Calculated properties

PBEsol gives Zr2Hf2CN3 [P4mm] a bulk modulus B of 267 GPa.
PBEsol gives CdZnGeSe4 [I-4] a bulk modulus B of 34 GPa.
HSE06 gives gadolinium orthogallate [R3c] a bulk modulus B of 149 GPa.
HSE06 gives InNiYSi2 [I-4m2] a bulk modulus B of 107 GPa.
HSE06 gives Ga3AgBa [I-4m2] a bulk modulus B of 51 GPa.
PBEsol gives ZnBeGe2N4 [I-4] a bulk modulus B of 190 GPa.
PBEsol gives Hf2MoN3 [Immm] a bulk modulus B of 300 GPa.
PBEsol gives AgCu3ScMg [R3m] a bulk modulus B of 110 GPa.